Computed values

1. BaZn2Si2 (I4/mmm): r2SCAN energy below which phonons contribute half of the electrical resistivity at 77 K 12 meV
2. HfZr2C3 (P-3m1): r2SCAN energy below which phonons contribute half of the electrical resistivity at 77 K 19 meV
3. anti-Th3P4-type La4Sb3: r2SCAN energy below which phonons contribute half of the electrical resistivity at 77 K 8.7 meV
4. Ti4C3O (R-3m): r2SCAN energy below which phonons contribute half of the electrical resistivity at 77 K 25 meV
5. Hf2Al (I4/mcm): PBEsol + spin-orbit coupling energy below which phonons contribute half of the electrical resistivity at 77 K 9.7 meV
6. Sc2In2N (R-3m): r2SCAN energy below which phonons contribute half of the electrical resistivity at 77 K 9.1 meV
7. β-LiSn: PBEsol + spin-orbit coupling energy below which phonons contribute half of the electrical resistivity at 77 K 8.6 meV
8. TiCuGe (Pnma): r2SCAN energy below which phonons contribute half of the electrical resistivity at 77 K 14 meV
9. γ-CuTi-type TiAg: r2SCAN energy below which phonons contribute half of the electrical resistivity at 77 K 12 meV
10. YIrAl5 (P4/mmm): PBEsol + spin-orbit coupling energy below which phonons contribute half of the electrical resistivity at 77 K 16 meV
11. ZrAgSn2 (P4/nmm): r2SCAN energy below which phonons contribute half of the electrical resistivity at 77 K 13 meV
12. Ti6Si2B (P-62m): r2SCAN energy below which phonons contribute half of the electrical resistivity at 77 K 22 meV
13. Th2Tl (I4/mcm): PBEsol + spin-orbit coupling energy below which phonons contribute half of the electrical resistivity at 77 K 7.6 meV
14. LaYPd4Sn2 (P-6m2): PBEsol + spin-orbit coupling energy below which phonons contribute half of the electrical resistivity at 77 K 9.8 meV
15. LaPdGe2 (Cmcm): r2SCAN energy below which phonons contribute half of the electrical resistivity at 77 K 10 meV
16. SmIrIn2 (Cmcm): r2SCAN energy below which phonons contribute half of the electrical resistivity at 77 K 9.1 meV
17. Sc2Ru12P7 (P-6): r2SCAN energy below which phonons contribute half of the electrical resistivity at 77 K 18 meV
18. LaRh2B2C (I4/mmm): r2SCAN energy below which phonons contribute half of the electrical resistivity at 77 K 13 meV
19. ScZrN2 (R-3m): r2SCAN energy below which phonons contribute half of the electrical resistivity at 77 K 24 meV
20. Rh2P (Fm-3m): r2SCAN energy below which phonons contribute half of the electrical resistivity at 77 K 16 meV
21. L12 Mg3In (Pm-3m): r2SCAN energy below which phonons contribute half of the electrical resistivity at 77 K 9.5 meV
22. LaIrSi (P2_13): r2SCAN energy below which phonons contribute half of the electrical resistivity at 77 K 8.2 meV
23. Ca3Ni7B2 (R-3m): r2SCAN energy below which phonons contribute half of the electrical resistivity at 77 K 18 meV
24. Zr2Ti2C3 (C2/m): r2SCAN energy below which phonons contribute half of the electrical resistivity at 77 K 24 meV